Compound; Space group; Functional; Result
NiSnTaO₆; P4₂nm; r²SCAN+U; "mean Bader charge (Ni) 1.53 e; mean Bader charge (Sn) 2.62 e; mean Bader charge (Ta) 3.05 e; mean Bader charge (O) -1.20 e"
LaCu₃Rh₄O₁₂; Im3̄; r²SCAN+U; "mean Bader charge (La) 2.15 e; mean Bader charge (Cu) 1.21 e; mean Bader charge (Rh) 1.58 e; mean Bader charge (O) -1.01 e"
Y5Al2Te; I4/mcm; DFT (r2SCAN); "mean Bader charge (Y) 1.22 e; mean Bader charge (Al) -2.04 e; mean Bader charge (Te) -1.82 e"
Fr₂RbSiF₇; Cmmm; DFT (r2SCAN); "mean Bader charge (Fr) 0.94 e; mean Bader charge (Rb) 0.92 e; mean Bader charge (Si) 3.41 e; mean Bader charge (F) -0.89 e"
C₁₃H₉ClN₂O₂S; P1̄; r²SCAN+rVV10; "mean Bader charge (C) 0.11 e; mean Bader charge (H) 0.14 e; mean Bader charge (O) -1.38 e; mean Bader charge (N) -1.40 e; mean Bader charge (S) 3.16 e; mean Bader charge (Cl) -0.26 e"
TiCoSi; P6̄2m; DFT (r2SCAN); "mean Bader charge (Ti) 1.42 e; mean Bader charge (Co) -0.60 e; mean Bader charge (Si) -0.82 e"
Ca₁₃Nb₃Si₈O₃₆; P1; DFT (r2SCAN); "mean Bader charge (Ca) 1.63 e; mean Bader charge (Nb) 2.74 e; mean Bader charge (Si) 3.31 e; mean Bader charge (O) -1.55 e"
Na3Eu(PO4)2; C2/m; DFT (r2SCAN); "mean Bader charge (Na) 0.89 e; mean Bader charge (Eu) 2.19 e; mean Bader charge (P) 3.87 e; mean Bader charge (O) -1.58 e"
Ba2Te3; P-1; r²SCAN+rVV10; "mean Bader charge (Ba) 1.41 e; mean Bader charge (Te) -0.94 e"
La₈Bi₅Te; I4̄; r²SCAN+rVV10; "mean Bader charge (La) 1.25 e; mean Bader charge (Bi) -1.70 e; mean Bader charge (Te) -1.54 e"
NiPd₆Al; Cmmm; DFT (r2SCAN); "mean Bader charge (Ni) 0.41 e; mean Bader charge (Pd) -0.39 e; mean Bader charge (Al) 1.93 e"
SrPd₅Sb₂; Immm; DFT (r2SCAN); "mean Bader charge (Sr) 1.44 e; mean Bader charge (Pd) -0.39 e; mean Bader charge (Sb) 0.26 e"